formula & space group & case & theory & remark & result \\
\hline
Cr13Mo3 & #38 & vanadium dopant on a Cr site (site 3 of 7), site fraction 1/26 & r2SCAN meta-GGA & doubtful: the cells may differ in a second way, such as a distortion that only some of them made, so their differences needn't come from the stated change & avg. dopant–NN distance (14 neighbors) 2.678 Å \\
SrSb2Se4 & Fdd2 & neutral Sr vacancy, 28-atom cell & DFT (PBEsol) & - & calculated largest energy gap near the Fermi level 0.814 eV; calculated energy gap between occupied and unoccupied states 0.000 eV \\
PtSnSe4 & - & 2D sheet & rSCAN & - & ionisation energy 5.84 eV \\
Al3Ag7 & #2 & Sn dopant on an Al site (next to 12 Ag), site fraction 1/9 & r2SCAN+SOC & doubtful & electronic density of states near the Fermi level (within about 0.4 eV) 0.253 states/eV per atom \\
GaCuCl2I2 & #1 & neutral Cu vacancy, 36-atom host supercell, chemical potentials taken from the elemental phases & HSE06 hybrid DFT & doubtful: it includes the strain energy of another functional's geometry & formation energy E_f 1.58 eV \\
InGeTe3 & P-31m & - & HSE12 & - & m_e* 0.38 m_0 \\
ZrKSe2F & #11 & (010) surface plane, 3.8 Å thin film & DFT (PBEsol) & - & ionisation energy 5.98 eV \\
K2NaZnF6 & I4/m & Cd substituting for Zn, 1 in 4 & DFT-LDA & doubtful: it includes the strain energy of another functional's geometry & ΔE_sub 1.50 eV \\
Sc4GaAlN2 & P-6m2 & (11-20) surface, 6.4 Å film & HISS & - & calculated energy band gap 0.00 eV \\
Zn3AuIr2 & #123 & Al dopant on a Zn site (next to 4 Au, 4 Ir and 6 Zn), site fraction 1/12 & optB86b-vdW & doubtful & electronic density of states near the Fermi level (within about 0.4 eV) 0.288 states/eV per atom \\
TiZrCSe & #187 & neutral Zr interstitial, supercell size: 32 atoms & OFR2 & - & electronic density of states near the Fermi level (within about 0.4 eV) 0.422 states/eV per atom \\
ZnCa2NAs & #123 & P dopant on an As site, 25% P-doped & OFR2 & - & electronic density of states near the Fermi level (within about 0.4 eV) 0.107 states/eV per atom \\
Al2Ti & #141 & Pd dopant on an Al site (next to 8 Al and 4 Ti), site fraction 1/16 & optB86b-vdW & - & electronic density of states near the Fermi level (within about 0.4 eV) 0.491 states/eV per atom \\
Sr3GeN3 & #148 & Sn dopant on a Ge site, site fraction 1/6 & r2SCAN meta-GGA & - & calculated largest energy gap near the Fermi level 0.651 eV; calculated energy gap between occupied and unoccupied states 0.452 eV \\
silver(III) oxide & #43 & Pd dopant on an Ag site, site fraction 1/12 & r2SCAN meta-GGA & - & ΔE_sub -0.58 eV \\
ZrOTe & #129 & 2D sheet, 2L & r2SCAN+D3(BJ) & - & hole effective mass (harmonic mean over directions) 0.328 m_0 \\
Ti4SnTe8 & R-3m & neutral C interstitial, 26-atom cell & r2SCAN meta-GGA & doubtful: the moment doesn't fit the electron count, so bands are partly filled on this k-mesh & calculated energy gap between occupied and unoccupied states 0.000 eV \\
Ba2TaN3 & C2/c & (001) surface, 6.6 Å film & r2SCAN meta-GGA & - & surface energy γ 0.75 J/m^2 \\
Al3Ru2 & #139 & Pt dopant on an Al site (next to 6 Al and 8 Ru), site fraction 1/15 & PBEsol+DMFT & - & largest screened d-shell local moment in the paramagnetic phase 0.035 μ_B; largest instantaneous d-shell moment m_inst 1.397 μ_B \\
GaTiSr2O6 & #225 & - & DFT (PBEsol) & - & electronic density of states near the Fermi level (within about 0.4 eV) 0.581 states/eV per atom \\
Zn4Hg3CdS8 & #156 & neutral Hg vacancy (site 1 of 3), 48-atom host supercell, chemical potentials taken from the elemental phases & DFT (PBEsol) & - & formation energy E_f 2.05 eV \\
AlK2F6 & #164 & (10-10) surface plane, 9.7 Å thin film & r2SCAN+D3(BJ)-ATM & - & surface energy γ 0.35 J/m^2 \\
SnTl2HgI4 & #12 & (010) surface plane, 4.6 Å thin film & HSE12s & - & calculated energy band gap 2.92 eV \\
AlPd5Hf & #123 & Pt dopant on a Pd site (12-fold site), site fraction 1/20 & mBEEF & - & electronic density of states near the Fermi level (within about 0.4 eV) 0.221 states/eV per atom \\
RuGdO4 & #14 & (001) surface plane, 10.8 Å thin film & r2SCAN meta-GGA & not the ground state; doubtful: it includes the strain energy of another functional's geometry & surface energy γ 1.02 J/m^2 \\
CaSr2As2O8 & #166 & - & DFT (PBEsol) & - & K_0 94 GPa \\
NaSe & P63/mmc & Sb substituting for Se, 1 in 16 & mBEEF & - & calculated largest energy gap near the Fermi level 0.324 eV; calculated energy gap between occupied and unoccupied states 0.000 eV \\
ordered InAs0.4Sb0.6 & #12 & neutral antisite Sb on the In sublattice (site 3 of 3), 30-atom host supercell, chemical potentials taken from the elemental phases & MACE-MPA-0 (machine-learned potential) & - & formation energy E_f 0.12 eV \\
Pd2PtHf & #139 & (100) surface plane, 5.9 Å thin film & r2SCAN meta-GGA & - & surface energy γ 2.15 J/m^2 \\
Mn3Zr3Ge2Si & #189 & (10-10) surface plane, 11.3 Å thin film & DFT (PBEsol) & - & calculated energy band gap 0.00 eV \\
Al3Ti10Sb3 & #189 & As dopant on a Sb site, site fraction 1/6 & r2SCAN+SOC & - & ΔE_sub -1.04 eV \\
Ba3Al5 & P63/mmc & Ga substituting for Al (3-fold site), 1 in 20 & HSE06 hybrid DFT & - & ΔE_sub -0.43 eV \\